LC-ωPBE-D3(BJ)/SMD//B3LYP-D4 predicts that the reaction of H3PO4 with WO2(OH)–OWO2OH (model compound for WO3) that cleaves the W–O linkage in aqueous solution (4 further explicit waters, etchant at 1 mol/L, a path on which the metal first binds the new group) (remark: this method missed its lab check; includes the metal's uptake of water; the metal may hold too few waters; forms with a further bridge, which can be much lower, were left out) has a relative Gibbs energy of the pre-reactive complex (25 °C, separated reactants as zero) of -59.0 kJ mol⁻¹, a G_rel of the 1st intermediate (intact bond, new metal-bound group other than H2O, T = 25 °C, referenced to separated reactants) of -24.3 kJ mol⁻¹, a ΔG‡(TS2, H transfer) measured from the separated reactants at 25 °C of -14.7 kJ mol⁻¹, a ΔG(IM2) relative to isolated reactants (bond unbroken, new metal-bound group other than H₂O, T = 25 °C) of -54.3 kJ mol⁻¹, a TS3 free energy referenced to the free reactants (H transfer, 25 °C) of -25.8 kJ mol⁻¹ and a G(INT3) − G(separated reactants) at 25 °C with the bond intact and a new non-water group bound to the metal of -47.1 kJ mol⁻¹. ωB97M-V/SMD//B3LYP-D4 predicts that the reaction of H2SO4 with Ga(OH)2(H2O)–NHGa(OH)2(H2O) (model compound for GaN) that cleaves the Ga–N linkage in aqueous solution (3 further explicit waters, etchant at 1 mol/L, its parts already together, a path on which the metal first binds the new group) (remark: this method missed its lab check; includes the metal's uptake of water; the metal may hold too few waters; forms with a further bridge, which can be much lower, were left out) has a relative Gibbs energy of the pre-reactive complex (25 °C, separated reactants as zero) of -57.4 kJ mol⁻¹, a Gibbs free energy of the first transition state (Ga-O bond formation) relative to the separated reactants at 25 °C of -42.6 kJ mol⁻¹, a free energy at 25 °C of the intermediate with the bond unbroken and a new non-aqua ligand on the metal centre, relative to the isolated reactants of -82.7 kJ mol⁻¹ and a relative Gibbs energy of the post-reaction complex (25 °C, separated reactants as zero) of -92.8 kJ mol⁻¹. ωB97M-V/SMD//B3LYP-D4 gives the SiH2(GeH3)-GeH3 + H2O2 reaction in water (Si–Ge bond oxidation, cluster model of SiGe) (1 further explicit water, etchant at 1 mol/L, one-step oxidation) (remark: this method missed its lab check) a relative Gibbs energy of the pre-reactive complex (25 °C, separated reactants as zero) of 27.7 kJ mol⁻¹, a Gibbs free energy of the transition state (Si–O and Ge–O formation, Si–Ge and O–O cleavage) relative to the separated reactants at 25 °C of 139.7 kJ mol⁻¹ and a relative Gibbs energy of the post-reaction complex (25 °C, separated reactants as zero) of -398.1 kJ mol⁻¹. r2SCAN-D4/SMD//B3LYP-D4 predicts that the Si–O cleavage reaction SiF3–OGa(OH)2(H2O) + F⁻ in water (gallium silicate cluster model) (3 further explicit waters, etchant at 1 mol/L, associative path) (remark: this method missed its lab check; includes the metal's uptake of water; the metal may hold too few waters; forms with a further bridge, which can be much lower, were left out) has a relative Gibbs energy of the pre-reactive complex (25 °C, separated reactants as zero) of -21.8 kJ mol⁻¹, a Gibbs free energy of the first transition state (Si-F bond formation) relative to the separated reactants at 25 °C of -6.5 kJ mol⁻¹, a G_rel of the 1st intermediate (adduct, T = 25 °C, referenced to separated reactants) of -41.6 kJ mol⁻¹, a ΔG‡(TS2, H transfer) measured from the separated reactants at 25 °C of -36.6 kJ mol⁻¹, a G_rel of intermediate 2 (adduct, 25 °C, reference: reactants at infinite separation) of -38.6 kJ mol⁻¹ and a Gibbs free energy of TS3 (Si-O bond formation) relative to the separated reactants at 25 °C of -18.5 kJ mol⁻¹. r2SCAN-D4/SMD//B3LYP-D4 predicts that the wet-chemical oxidation of the Ge-Ge bond in a GeH2(GeH3)-GeH3 cluster representing germanium by aqueous HO2⁻ (4 further explicit waters, etchant at 1 mol/L, one-step oxidation) (remark: this method missed its lab check) has a relative Gibbs energy of the pre-reactive complex (25 °C, separated reactants as zero) of 18.9 kJ mol⁻¹, a Gibbs energy barrier ΔG‡ from separated reactants, Ge-Ge and O-O rupture with 2 Ge-O bonds formed and H transfer, 25 °C of 82.9 kJ mol⁻¹ and a relative Gibbs energy of the post-reaction complex (25 °C, separated reactants as zero) of -318.5 kJ mol⁻¹. ωB97M-V/C-PCM//B3LYP-D4 predicts that the aqueous cleavage of the Ge-O bond of Ge(OH)3-OSiH3 (a cluster model of SiGe's oxide) by F⁻ (2 further explicit waters, etchant at 1 mol/L, associative path) (remark: this method missed its lab check) has a relative Gibbs energy of the pre-reactive complex (25 °C, separated reactants as zero) of -6.7 kJ mol⁻¹, a Gibbs free energy of the first transition state (Ge-F bond formation) relative to the separated reactants at 25 °C of -2.0 kJ mol⁻¹, a ΔG(separated reactants → intermediate adduct) at 25 °C of -22.4 kJ mol⁻¹, a ΔG‡(TS2) with respect to the separated reactants for Ge–O bond scission at 25 °C of 31.2 kJ mol⁻¹ and a relative Gibbs energy of the post-reaction complex (25 °C, separated reactants as zero) of -9.2 kJ mol⁻¹. ωB97M-V/SMD//B3LYP-D4 gives the aqueous cleavage of the Ti-N bond of TiF3-NHTi(OH)3 (a cluster model of the oxidised surface of a nitride of Ti) by HCl (3 further explicit waters, etchant at 1 mol/L, its parts already together, a path on which the metal first binds the new group) (remark: this method missed its lab check; includes the metal's uptake of water; the metal may hold too few waters; forms with a further bridge, which can be much lower, were left out) a relative Gibbs energy of the pre-reactive complex (25 °C, separated reactants as zero) of -96.4 kJ mol⁻¹, a Gibbs free energy of the first transition state (Ti-Cl bond formation) relative to the separated reactants at 25 °C of -67.1 kJ mol⁻¹, a free energy at 25 °C of the intermediate with the bond unbroken and a new non-aqua ligand on the metal centre, relative to the isolated reactants of -96.2 kJ mol⁻¹, a ΔG‡(TS2) with respect to the separated reactants for Ti–N bond scission at 25 °C of -58.4 kJ mol⁻¹ and a relative Gibbs energy of the post-reaction complex (25 °C, separated reactants as zero) of -151.8 kJ mol⁻¹. ωB97M-V/C-PCM//B3LYP-D4 predicts that the aqueous cleavage of the Ge-O bond of Ge(OH)3-OSiH3 (a cluster model of SiGe's oxide) by HF (no further explicit waters, etchant at 1 mol/L, associative path) (remark: this method missed its lab check) has a relative Gibbs energy of the pre-reactive complex (25 °C, separated reactants as zero) of 7.7 kJ mol⁻¹, a G_rel of the Ge–F bond-forming, H-transfer transition state TS1 (25 °C, zero at separated reactants) of 70.7 kJ mol⁻¹, a G_rel of the 1st intermediate (adduct, T = 25 °C, referenced to separated reactants) of -10.5 kJ mol⁻¹, a ΔG‡(TS2, H transfer) measured from the separated reactants at 25 °C of 68.9 kJ mol⁻¹, a G_rel of intermediate 2 (adduct, 25 °C, reference: reactants at infinite separation) of 7.3 kJ mol⁻¹ and a Gibbs free energy change from the isolated reactants to transition state 3 (germanium–oxygen bond scission) at 25 °C of 6.0 kJ mol⁻¹. PBE0-D3(BJ)/SMD//B3LYP-D4 gives the aqueous cleavage of the Si-N bond of SiF3-N(CH3)2 (a cluster model of SiCN) by acid hydrolysis with H3O⁺ (3 further explicit waters, etchant at 1 mol/L, associative path) (remark: this method missed its lab check) a relative Gibbs energy of the pre-reactive complex (25 °C, separated reactants as zero) of 34.6 kJ mol⁻¹, a G_rel of the Si–O bond-forming, H-transfer transition state TS1 (25 °C, zero at separated reactants) of 49.2 kJ mol⁻¹, a ΔG(separated reactants → intermediate adduct) at 25 °C of -32.9 kJ mol⁻¹, a Gibbs free energy of TS2 (Si–N bond cleavage with H transfer) relative to the separated reactants at 25 °C of 13.5 kJ mol⁻¹ and a relative Gibbs energy of the post-reaction complex (25 °C, separated reactants as zero) of -83.1 kJ mol⁻¹. PBE0-D3(BJ)/SMD//B3LYP-D4 gives the aqueous cleavage of the Si-O bond of Si(OH)3-OH by H3PO4 (2 further explicit waters, etchant at 1 mol/L, associative path) (remark: this method missed its lab check) a relative Gibbs energy of the pre-reactive complex (25 °C, separated reactants as zero) of 8.5 kJ mol⁻¹, a Gibbs free energy of the first transition state (Si-O bond formation) relative to the separated reactants at 25 °C of 43.3 kJ mol⁻¹, a G_rel of the 1st intermediate (adduct, T = 25 °C, referenced to separated reactants) of 39.1 kJ mol⁻¹, a ΔG‡(TS2, H transfer) measured from the separated reactants at 25 °C of 50.3 kJ mol⁻¹, a G_rel of intermediate 2 (adduct, 25 °C, reference: reactants at infinite separation) of 40.7 kJ mol⁻¹ and a Gibbs free energy change from the isolated reactants to transition state 3 (silicon–oxygen bond scission) at 25 °C of 42.6 kJ mol⁻¹. LC-ωPBE-D3(BJ)/SMD//B3LYP-D4 predicts that the reaction of H3PO4 with Zr(OH)F2–OZr(OH)3 (model compound for ZrO2) that cleaves the Zr–O linkage in aqueous solution (3 further explicit waters, etchant at 1 mol/L, a path on which the metal first binds the new group) (remark: this method missed its lab check; includes the metal's uptake of water; the metal may hold too few waters; forms with a further bridge, which can be much lower, were left out) has a relative Gibbs energy of the pre-reactive complex (25 °C, separated reactants as zero) of -104.6 kJ mol⁻¹, a Gibbs free energy of the first transition state (Zr-O bond formation) relative to the separated reactants at 25 °C of -95.9 kJ mol⁻¹, a G_rel of the 1st intermediate (intact bond, new metal-bound group other than H2O, T = 25 °C, referenced to separated reactants) of -146.2 kJ mol⁻¹, a ΔG‡(TS2, H transfer) measured from the separated reactants at 25 °C of -122.4 kJ mol⁻¹, a ΔG(IM2) relative to isolated reactants (bond unbroken, new metal-bound group other than H₂O, T = 25 °C) of -140.2 kJ mol⁻¹ and a Gibbs free energy of TS3 (Zr-O bond formation) relative to the separated reactants at 25 °C of -108.2 kJ mol⁻¹. ωB97M-V/C-PCM//B3LYP-D4 gives the aqueous cleavage of the Ta-O bond of TaO(OH)2-OTaO(OH)2 (a cluster model of Ta2O5) by H3PO4 (6 further explicit waters, etchant at 1 mol/L, a path on which the metal first binds the new group) (remark: this method missed its lab check; includes the metal's uptake of water; the metal may hold too few waters; forms with a further bridge, which can be much lower, were left out) a relative Gibbs energy of the pre-reactive complex (25 °C, separated reactants as zero) of -163.4 kJ mol⁻¹, a Gibbs free energy of the first transition state (Ta-O bond formation) relative to the separated reactants at 25 °C of -126.6 kJ mol⁻¹, a G_rel of the 1st intermediate (intact bond, new metal-bound group other than H2O, T = 25 °C, referenced to separated reactants) of -186.2 kJ mol⁻¹, a ΔG(IM2) relative to isolated reactants (bond unbroken, new metal-bound group other than H₂O, T = 25 °C) of -149.5 kJ mol⁻¹, a G(INT3) − G(separated reactants) at 25 °C with the bond intact and a new non-water group bound to the metal of -110.3 kJ mol⁻¹ and a Gibbs free energy of the fourth transition state (Ta-O bond cleavage) relative to the separated reactants at 25 °C of -107.1 kJ mol⁻¹. ωB97M-V/SMD//B3LYP-D4 predicts that aqueous-phase Si–N bond scission via acidic hydrolysis with H3O⁺ at the Si(NH2)2-NH site of a Si(NH2)2NH(SiH2NH)3 ring cluster representing silicon nitride (3 further explicit waters, etchant at 1 mol/L, associative path) (remark: this method missed its lab check) has a relative Gibbs energy of the pre-reactive complex (25 °C, separated reactants as zero) of -16.0 kJ mol⁻¹, a Gibbs free energy of the first transition state (Si-O bond formation) relative to the separated reactants at 25 °C of 2.9 kJ mol⁻¹, a G_rel of the 1st intermediate (adduct, T = 25 °C, referenced to separated reactants) of -9.7 kJ mol⁻¹, a ΔG‡(TS2, H transfer) measured from the separated reactants at 25 °C of -5.7 kJ mol⁻¹, a G_rel of intermediate 2 (adduct, 25 °C, reference: reactants at infinite separation) of -16.6 kJ mol⁻¹ and a Gibbs free energy of TS3 (2 H transfers) relative to the separated reactants at 25 °C of 7.7 kJ mol⁻¹. ωB97M-V/C-PCM//B3LYP-D4 predicts that the aqueous Si-O bond scission in Si(NH2)2(OH)-OSiH3, a silicon oxynitride cluster, by 2 HF (3 further explicit waters, etchant at 1 mol/L, its parts already together, associative path) (remark: this method missed its lab check) has a relative Gibbs energy of the pre-reactive complex (25 °C, separated reactants as zero) of -8.4 kJ mol⁻¹, a G_rel of the Si–F bond-forming, H-transfer transition state TS1 (25 °C, zero at separated reactants) of 14.9 kJ mol⁻¹, a G_rel of the 1st intermediate (adduct, T = 25 °C, referenced to separated reactants) of -44.6 kJ mol⁻¹, a Gibbs energy ΔG at 25 °C of transition state 2 (2 hydrogen transfers) referenced to infinitely separated reactants of -26.5 kJ mol⁻¹, a G_rel of intermediate 2 (adduct, 25 °C, reference: reactants at infinite separation) of -61.7 kJ mol⁻¹ and a Gibbs free energy change from the separate reactants to transition state 3 (forming the Si–O bond and transferring H) at 25 °C of -22.6 kJ mol⁻¹. LC-ωPBE-D3(BJ)/SMD//B3LYP-D4 gives the aqueous cleavage of the Ta-N bond of TaO(OH)2-NHTaO(OH)2 (a cluster model of the oxidised surface of a nitride of Ta) by H2O2 (keeping its O-O bond) (3 further explicit waters, etchant at 1 mol/L, a path on which the metal first binds the new group) (remark: this method missed its lab check; includes the metal's uptake of water; the metal may hold too few waters; forms with a further bridge, which can be much lower, were left out) a relative Gibbs energy of the pre-reactive complex (25 °C, separated reactants as zero) of -107.8 kJ mol⁻¹, a Gibbs free energy of the first transition state (Ta-O bond formation) relative to the separated reactants at 25 °C of -100.2 kJ mol⁻¹, a G_rel of the 1st intermediate (intact bond, new metal-bound group other than H2O, T = 25 °C, referenced to separated reactants) of -118.8 kJ mol⁻¹, a ΔG(IM2) relative to isolated reactants (bond unbroken, new metal-bound group other than H₂O, T = 25 °C) of -119.2 kJ mol⁻¹ and a Gibbs free energy change from the isolated reactants to transition state 3 (tantalum–nitrogen bond scission) at 25 °C of -75.8 kJ mol⁻¹. ωB97M-V/SMD//B3LYP-D4 predicts that solution-phase oxidation of the Si-Si linkage of SiF3-Si(GeH3)3 (a molecular cluster representing SiGe) by CH3C(O)OOH in water (3 further explicit waters, etchant at 1 mol/L, multistep oxidation) (remark: this method missed its lab check) has a relative Gibbs energy of the pre-reactive complex (25 °C, separated reactants as zero) of 26.6 kJ mol⁻¹, a G_rel of the Si–O bond-forming, H-transfer transition state TS1 (25 °C, zero at separated reactants) of 38.4 kJ mol⁻¹, a ΔG(separated reactants → intermediate adduct) at 25 °C of 30.2 kJ mol⁻¹, a TS2 free energy relative to the sum of the isolated reactants (Si-O forms as Si-Si and O-O break with H transfer, T = 25 °C) of 48.1 kJ mol⁻¹ and a relative Gibbs energy of the post-reaction complex (25 °C, separated reactants as zero) of -491.3 kJ mol⁻¹.